Crystal  Case  Method  Remark  Result
a-Si$_3$N$_4$ surface bearing 4.3 NH$_2$ groups and 4.3 NH groups per nm²  reaction [CH2O3S]H* + RuO4 → [CH2O3S]ORuO2(OH)* at a full inhibitor layer of methanesulfonic acid (bound by MeSO3H + NH2* → CH3SO3* + NH3; 3.4 per nm²), 1.16 nm² cell  optB88-vdW//r2SCAN+rVV10  not checked against measurements; its edge-sharing tetrahedra may be unusually reactive; one patch of a glass that a learned potential made; the slab has a lower form  ΔE$_r$ for forming the adsorbed products from the non-interacting reactants -0.74 eV
the reaction Ir(CH2CHCCH2)* → Ir* + CH2CHCCH2* on Ir(111)  -  optB88-vdW//rev-vdW-DF2  this method puts whole depositions too far uphill  reaction energy with each species adsorbed separately -0.03 eV
reaction Hf(HN(CH3)2)N* → HfN* + HN(CH3)2* on Hf/N-terminated HfN(100)  -  optB88-vdW//rev-vdW-DF2  this method puts whole depositions too far uphill; the program warned about an electronic state  reaction energy with each species adsorbed separately 0.03 eV
carbon-depositing step CNH$_2$* → NH$_2$* + C* on the (111) face of rhodium  -  RPBE//rev-vdW-DF2  not checked against measurements  reaction energy with each species adsorbed separately 0.52 eV
elementary step NH$_2$NH* → NHNH* + H* on β-Mo$_2$N(001) (Mo/N termination)  -  RPBE//rev-vdW-DF2  not checked against measurements  reaction energy with each species adsorbed separately -0.58 eV
the reaction SiF3CH3* → SiF2CH3* + F* on Si-terminated MnP-type RhSi(011) (axes b < a < c)  -  optB88-vdW//rev-vdW-DF2  not checked against measurements  reaction energy with each species adsorbed separately -0.65 eV
Si$_2$H$_6$(a) + Cl(a) → SiH$_3$SiH$_2$(a) + HCl(a) on C54 TiSi$_2$(111) (Si-terminated)  -  rev-vdW-DF2  not checked against measurements  reaction energy with each species adsorbed separately 0.73 eV
SiHBr$_2$* dissociation to SiHBr* + Br* over the hexagonal MoSi$_2$(10-11) surface with Si termination  -  rev-vdW-DF2  not checked against measurements; the surface itself rearranges  reaction energy with each species adsorbed separately -0.68 eV
the reaction Al(CH3)F* → AlF* + CH3* on Al/Ni-terminated NiAl(110)  -  rev-vdW-DF2  this method puts whole depositions too far uphill  reaction energy with each species adsorbed separately 0.75 eV
surface reaction BH$_2$OH_ads → BHOH_ads + H_ads on single-crystal Mo(110)  -  r2SCAN+rVV10//rev-vdW-DF2  not checked against measurements  reaction energy with each species adsorbed separately -0.09 eV
Si(100)-(2×1), with one H on each dimer atom  reaction Mo(MeCp)(CO)2(NO) → Mo(CO)2(NO)* + MeCp* (opening one of the surface's Si-Si bonds; Mo(MeCp)(CO)2(NO) = dicarbonyl(methylcyclopentadienyl)(nitrosyl)molybdenum), 1.18 nm² cell  HSE06-D3(BJ)//r2SCAN+rVV10  not checked against measurements  ΔE$_r$ for forming the adsorbed products from the non-interacting reactants 1.45 eV
bare tungsten(110)  reaction HfCl4 → HfCl3* + Cl* at a full inhibitor layer of acetic acid (bound by AcOH → C2H3O2* + ½ H2; 7.4 per nm²), 1.48 nm² cell  r2SCAN+rVV10  not checked against measurements; the inhibitors move aside, over an unknown barrier  ΔE$_r$ for forming the adsorbed products from the non-interacting reactants 0.22 eV
step in which adsorbed IrF$_6$ and adsorbed AlH$_2$ react to give adsorbed IrF$_5$ and adsorbed AlH$_2$F on Al/Ir-terminated IrAl(110)  -  r2SCAN+rVV10//rev-vdW-DF2  this method puts whole depositions too far uphill; the surface itself rearranges; a bond is so stretched that an adsorbate may be little more than its pieces  reaction energy with each species adsorbed separately -3.53 eV
I–Si bond cleavage in SiI* to form I* and Si* on Ni-terminated δ-Ni$_2$Si(100) (axis convention b < a < c)  -  RPBE//rev-vdW-DF2  not checked against measurements; a bond is so stretched that an adsorbate may be little more than its pieces; the surface itself rearranges  reaction energy with each species adsorbed separately -0.66 eV
reaction Ru(acac)* + H* → Ru* + Hacac* on Al-terminated RuAl(100)  Hacac: acetylacetone (enol), acac: acetylacetonate  optB88-vdW//rev-vdW-DF2  this method puts whole depositions too far uphill  reaction energy with each species adsorbed separately 0.45 eV
AlOF in amorphous form  ligand transfer F* + Sn(acac)2 → acac* + SnF(acac), which hands acac to a top Al atom (originally bonded to 4 F and 2 O), 1.39 nm² cell  rev-vdW-DF2//r2SCAN+rVV10  not checked against measurements; one site of one small amorphous model; the product has a lower form; the starting site has a lower form  ΔE$_r$ from isolated reactants to desorbed products 1.18 eV; desorption energy of the volatile product 0.68 eV
CH$_3$(a) → CH$_2$(a) + H(a) on the (110) face of CsCl-prototype RuSi terminated by both Ru and Si  -  optB88-vdW//rev-vdW-DF2  not checked against measurements  reaction energy with each species adsorbed separately 0.51 eV
bare ruthenium(0001)  reaction RuO4 → RuO3* + O* at a full inhibitor layer of 1,2,4-triazole (bound by triazole → C2H3N3*; 3.8 per nm²), 1.57 nm² cell  rev-vdW-DF2//r2SCAN+rVV10  not checked against measurements; its electronic state is in doubt  ΔE$_r$ for forming the adsorbed products from the non-interacting reactants -1.89 eV
SiH$_2$Br$_2$* → SiH$_2$Br* + Br* on the Si-terminated TaSi$_2$(10-12) surface  -  r2SCAN+rVV10//rev-vdW-DF2  not checked against measurements  reaction energy with each species adsorbed separately -0.91 eV
non-crystalline SiO$_2$ with 4.1 surface OH groups per square nanometer  reaction O-[C4H12NSi]* + Hf(OiPr)4 → O-Hf(OiPr)3* + [C4H12NSi]OiPr (Hf(OiPr)4 = tetraisopropoxohafnium) at a full inhibitor layer of bis(dimethylamino)dimethylsilane (bound by SiMe2(NMe2)2 + H* → SiC4H12N* + C2H7N; 2.1 per nm²), less one molecule per cell,, 1.45 nm² cell  ωB97M-V//r2SCAN+rVV10  not checked against measurements; one patch of a glass that a learned potential made; the reference layer relaxed to a lower form; the slab has a lower form  ΔE$_r$ for forming the adsorbed products from the non-interacting reactants -1.18 eV; overall energy change of reaction from isolated reactants to isolated products -0.02 eV
reaction Ta((CH3)3CN)(N(CH3)2)(NH2)* → Ta((CH3)3CN)(N(CH3)2)(NH)* + H* on N-terminated ε-TaN(10-11)  -  rev-vdW-DF2  this method puts whole depositions too far uphill  reaction energy with each species adsorbed separately -1.01 eV
carbon-depositing step CH$_2$C* → CH$_2$* + C* on the (111) face of copper  -  r2SCAN+rVV10//rev-vdW-DF2  not checked against measurements  reaction energy with each species adsorbed separately 2.20 eV
non-crystalline HfO$_2$ with 6.7 surface OH groups per square nanometer  reaction [C2H5S]* + HfCp(NMe2)3 → NMe2* + [C2H5S]Hf(C5H5)(NMe2)2 (HfCp(NMe2)3 = (cyclopentadienyl)tris(dimethylamido)hafnium) at a full inhibitor layer of ethanethiol (bound by EtSH + OH* → C2H5S* + H2O; 3.3 per nm²), 1.19 nm² cell  rev-vdW-DF2//r2SCAN+rVV10  not checked against measurements; one patch of a glass that a learned potential made; the separated products may be too high  overall energy change of reaction from isolated reactants to isolated products -0.02 eV
the reaction BN* → B* + N* on Al-terminated γ-TiAl(110)  -  r2SCAN+rVV10//rev-vdW-DF2  not checked against measurements; the slab's lower magnetic state isn't used  reaction energy with each species adsorbed separately -0.25 eV